Simulation summary

Crystal	Symmetry	System	Functional	Remark	Zero-phonon line for hole capture in charge state 0 [eV]	Reorganisation energy λ for hole capture by a centre of charge 0 [eV]	Mean phonon energy E_ph for capture of a hole by the 0 charge state [meV]	Lower bound on the Huang–Rhys factor S for hole capture in charge state 0	Classical nonradiative hole-trapping barrier (defect charge 0 before capture) [eV]	PL band maximum ħω_max for radiative capture of a VBM hole in charge state 0 [eV]
orthorhombic UO2Cl2	Pnma, No. 62	V_{O} center, site 4c at 0.3 0.25 0.94	r2SCAN with HSE06 band edges	further charges may be stable	1.77	0.61	60	10.3	0.55	1.16